Calculated properties

At the r²SCAN level, an O atom (bonded to 4 In; 2.95 Å from the defect) at an O vacancy with one H 3.1 Å away (charge -1; as H on metal; the missing O was bonded to 3 In; the metals nearest to the vacant site are In at 1.5 Å, In at 2.1 Å, In at 2.4 Å, Zn at 2.4 Å and In at 3.6 Å) in amorphous indium zinc oxide with an atomic In:Zn ratio of 2:1 (remark: such values missed their lab check; a learned potential made the glass; it may ionize in a larger cell; metals trap two of the electrons, and in HSE06 such forms are almost never as stable as charge +1; includes a lasting rearrangement of the glass) shows a quadrupole coupling C_Q of ¹⁷O of -2.07 MHz and a field-gradient asymmetry η of 0.48.
According to LDA on r2SCAN+rVV10 geometries, a free-standing (010) slab of polar orthorhombic (Pca21) ZrO$_2$ with 6 cation layers (polar axis along c, 2×1 cell, no passivation, 2 Zr replaced by Y with 1 vacant O site(s) per 54 Å² cell, dopants in the middle layers) (remark: not checked against measurements; the doped film is only metastable; includes a rearrangement of a face) has a solution energy (taking up bixbyite Y2O3 and giving off monoclinic ZrO2) of -0.231 eV per Y and a magnitude of the change on doping in the vacuum-level step of 0.09 eV.
At the HSE06 level, a Ga vacancy near the interface of HfO2 on GaN(0001) (1.6 Å into the GaN from interface 2, the N face, (000-1), of GaN against HfO2, at a site bonded to 4 N) (remark: one site in one model; the defect moves or rebonds away from this site; includes a wider rearrangement of the stack; not converged with the cell's size; this method missed its lab check) shows a transition level above valence band of GaN (+4/+2) of 1.09 eV, a transition level below conduction band of GaN (+4/+2) of 2.12 eV, a transition level above valence band of amorphous HfO2 (+4/+2) of 1.76 eV and a transition level below conduction band of amorphous HfO2 (+4/+2) of 3.79 eV.
At the PBEsol level, the band of the Si-O stretch of O bonded to Mo and Si (mixed with the Mo-O stretch of O bonded to Mo and Si; one mode per cell) at the reacting site after the step O-Mo(NMe2)3* → O-MoH(NMe2)2* + MeN=CH2 (earlier: Mo(NMe2)4 binds at O-H and loses NMe2 as HNMe2) on α-cristobalite SiO2(101) with 4.9 single silanols per nm² (1.6 nm² cell) (remark: such values missed their lab check in r2SCAN+rVV10; the product may have lower forms) shows a harmonic wavenumber of 1010 cm-1.
At the PBEsol on HSE06 geometries level, a silicon–vacancy defect pair ($\mathrm{Si_{Ge}}$–$\mathrm{V_{Ge}}$) in rutile GeO$_2$ in #136 (charge -2, spin 1, about C1 symmetry, nucleus: Ge with 6 O at 1.85 to 1.91 Å, 1.91 Å from the atom with the most spin) (remark: the isotropic part lacks core polarization) shows an isotropic ⁷³Ge hyperfine coupling a of 5.53 MHz and an axial ⁷³Ge hyperfine coupling b (A∥ = a + 2b) of -0.07 MHz.
At the DD-PBE0 on HSE06 geometries level, Mn on Ga's site in InGaZnO4 in P2/m (Ga and Zn ordered in rows, charge -1, spin 5/2, about Cs symmetry, nucleus: Mn with 5 O at 2.06 to 2.27 Å, part of the defect and with the most spin) (remark: transition-metal guests' couplings missed their lab check; the orbital term is left out, and may be large) shows an isotropic ⁵⁵Mn hyperfine coupling a of -149 MHz and an axial ⁵⁵Mn hyperfine coupling b (A∥ = a + 2b) of 0.79 MHz.
According to PBEsol on r2SCAN geometries, the recoil ejection of CuH from the surface of copper (111) (clean starting surface, added hydrogen coverage 4.6 nm⁻²) (CuH with its shared ligands kicked outward normal to the surface, its Cu bonded to 9 surface Cu and 1 surface H atoms, its H atoms making 2 bonds to surface Cu, Cu 0.91 Å under the uppermost atom, 0.66 nm², 0 K) (remark: the same calculation in r2SCAN missed its lab check on differences between elements' cohesive energies) has a frozen-atom removal energy (to take neutral CuH far away with every atom frozen) of 5.21 eV.
According to PBEsol ΔSCF on r2SCAN geometries, a Hf atom (bonded to 6 O at 1.99 to 2.17 Å; 2.0 Å from the defect's centre; 3.1 Å into the monoclinic HfO2(010) from the electrode's outer plane) at an O vacancy (4.1 Å into the monoclinic HfO2(010) from the electrode's outer plane) in a stack of TiN(001)/monoclinic HfO$_2$(010)/TiN(001) capacitor with excess oxygen (7.5 atoms/nm²) (remark: atoms' shifts narrowly missed their lab check; one small model of the interface; includes a wider rearrangement of the stack; atoms move off their sites; the defect has rebonded away from its first site; a lower structure may be missing; the shift's zero is unsure by a few tenths of an eV; the frozen core made Hf's shifts 21% too large in test molecules) has a core-level Hf 4f binding-energy shift (relative to the mean line 3 to 5.5 Å from the metal in the monoclinic HfO2(010) without the defect) of 0.12 eV, an initial-state part of the Hf 4f shift (relative to the mean line 3 to 5.5 Å from the metal in the monoclinic HfO2(010) without the defect) of 0.14 eV and a final-state (screening) part of the Hf 4f shift (relative to the mean line 3 to 5.5 Å from the metal in the monoclinic HfO2(010) without the defect) of -0.02 eV.
According to r2SCAN+rVV10, an m-HfO$_2$ (-101) slab in vacuum (P21/c, 8 cation layers) (each surface carrying 3 added NH$_3$ per 35 Å²) (remark: not checked against measurements; some molecules are loosely bound and turn easily; sensitive to the arrangement of H; the k-mesh can miss a band edge) has an electron affinity (from the bulk band edge, mean of both faces) of 0.17 eV.
At the rev-vdW-DF2 level, surface decomposition of SiBr$_4$* to SiBr$_3$* + Br* on the Si termination of Mo$_5$Si$_3$(110) (remark: not checked against measurements) shows a reaction energy (each species adsorbed separately) of -1.97 eV.
According to r²SCAN, the Ru-O pair (Ru on Ni's site and O off-centre on a vacant Ni site) in NiAl in #221 (CsCl structure, 108-atom host supercell, relaxed distance 3.25 Å, ideal site distance 2.86 Å, 2 common host neighbors, O with 4 Al and 1 Ni neighbors) has a change in the relaxation volume on pairing of 0.8 Å³, a largest displacement of a host atom of 0.31 Å, a Bader charge of Ru of -3.36 e, a shortest Ru-Al distance of 2.48 Å, a displacement of Ru off the lattice site of 0.08 Å and a Bader charge of O of -1.71 e.
At the optB88-vdW//rev-vdW-DF2 level, SiBr$_3$Cl* → SiBr$_2$Cl* + Br* on the Sc/Si-terminated ScSi(010) surface (lattice constants c < a < b) (remark: not checked against measurements) shows a reaction energy (each species adsorbed separately) of -1.35 eV.
At the PBEsol level, Li migration by the vacancy mechanism in wurtzite BeO in P63mc (path: the lowest for long-range travel within one plane, on Be's site, paired with a vacancy of Be, charge -3) (remark: the pair may not be bound; not checked against measurements) shows a migration barrier of 1.58 eV.
According to binary-encounter-Bethe (BEB) theory on G0W0 levels//ωB97X-D3(BJ), gaseous AlBr3(CO) (name: tribromo(carbonyl)aluminium) (remark: not checked against measurements) has a total electron-impact ionization cross section at 100 eV of 16.9 Å², a total electron-impact ionization cross section at 200 eV of 12.8 Å², a total electron-impact ionization cross section at 500 eV of 7.23 Å² and a total electron-impact ionization cross section at 1000 eV of 4.32 Å².
At the r²SCAN level, In on Ga's site next to interstitial F in wurtzite GaN in P63mc (charge -1, atom: In with 4 N at 2.12 to 2.13 Å and 1 F at 2.48 Å, part of the defect) shows a Bader charge of In (ground state) of 1.57 e.
According to r²SCAN, Ni on Ga's site at the As core of the Frank partial of vacancy type in GaAs in #216 (b = 1/3⟨111⟩, line direction ⟨110⟩, stacking fault on (111), lowest-energy core structure found, one defect per 16.0 Å of dislocation line) (remark: not checked against measurements) has a transition level above the bulk valence band (0/-1, in the bulk) of 0.29 eV.